DFT results

crystal	symmetry	case	theory	remark	result	measured
NbMo2	P-3m1	strained +4.5% in shear between [1-100] and [0001]	PBE	-	minimum optical phonon frequency ω_min at the Γ point (imaginary modes negative) 192.8 cm⁻¹	-
VO2 (vanadium(IV) oxide)	P42/mnm	in the unit cell of NbO2	PBE	-	N(E) within ~0.2 eV of EF 0.635 states/eV per atom; electron spin polarization in an energy window around EF 99.91 %; largest local spin magnetic moment μ_spin 1.119 Bohr magnetons	-
Ba2YMn3O8	P4/mmm	-	PBE+U	-	largest local spin magnetic moment μ_spin 4.130 Bohr magnetons	-
ordered In0.5Ga0.5N	P3m1	under biaxial strain of -2.4% in the (0001) plane	PBEsol	-	average volume per atom 12.9 Å³/atom	-
CaGa2	P6/mmm	-	PBEsol	-	N(E) within ~0.2 eV of EF 0.441 states/eV per atom; Fermi-surface average of vF 7.034 10⁵ m/s	-
Mn3HgSeSTe2	P3m1	-	WC	-	largest local spin magnetic moment μ_spin 4.245 Bohr magnetons	-
CdSnTe2	P4mm	-	LDA (VWN)	-	N(E) within ~0.2 eV of EF 0.434 states/eV per atom	-
ZrNbO4	P4/mmm	-	PBE	-	calculated band-gap energy 0.00 eV	-
Ba3ZrHf2O9	P4/mmm	-	PBEsol	-	elastic constant C33 336.2 GPa; elastic constant C44 89.90 GPa	-
Pb2HfZrO6	I4mm	-2% biaxial strain in the (110) plane	r2SCAN	-	harmonic average of the effective mass of holes over crystal directions 0.548 mₑ; ΔE vs. the undeformed cell 11.71 meV per atom; mean in-plane stress (negative in compression) -6.621 GPa	-
ordered Sn0.4375Ge0.1875Si0.375	Pm	+3% biaxial strain in (010), no Poisson relaxation	r2SCAN	-	N(E) within ~0.4 eV of EF 0.150 states/eV per atom; ΔE vs. the undeformed cell 20.36 meV per atom; mean in-plane stress (negative in compression) 3.906 GPa	-
MgHgSe2	P3m1	-	revPBE	-	average volume per atom 29.6 Å³/atom	-
NaFeN	P63mc	under biaxial strain of +1% in the (10-10) plane	PBE	-	average volume per atom 13.1 Å³/atom	-
CaCN2 (calcium carbodiimide)	R-3m	under biaxial strain of +1% in the (0001) plane	PBEsol	-	CBM effective mass 0.61 mₑ	-
ScYN2	P4/mmm	-	PET-MAD-S 1.6 (machine-learned potential)	-	heat of formation -2.02 eV per atom	-
In2AlP2Sb	Imm2	under biaxial strain of -1% in the (001) plane	PBEsol	-	calculated minimum vertical band gap 0.327 eV	-
TaNbS5	I4mm	-	PET-OMat-S (machine-learned potential)	-	average volume per atom 34.8 Å³/atom	-
NbPt2Te6	C2/m	-	PBEsol	-	average volume per atom 25.5 Å³/atom	-
TiO2 (titanium(IV) oxide)	P42/mnm	in the unit cell of SnO2	LDA	doubtful	CBM effective mass 1.02 mₑ	unstrained TiO2 (anatase, I41/amd): electron mass 1 m_e (single crystal)
Ba3BVO7	P63mc	-	PBE+U	-	cell length a 5.603 Å; lattice constant c 15.29 Å	-
CdZnTe2	R3m	+2.25% shear strain between [1-100] and [11-20]	revPBE+D3(BJ)	-	CBM effective mass 0.08 mₑ	-
TiNbO4	P-4m2	-	MACE-MPA-0 (machine-learned potential)	-	minimum optical phonon frequency ω_min at the Γ point (imaginary modes negative) -118.3 cm⁻¹	-
Na2SnWO6	R-3	under biaxial strain of -0.75% in the (0001) plane	PBEsol	-	average volume per atom 11.7 Å³/atom	-
ordered Na0.5Li0.5S	P63/mmc	-	PBEsol	-	CBM effective mass 0.37 mₑ	-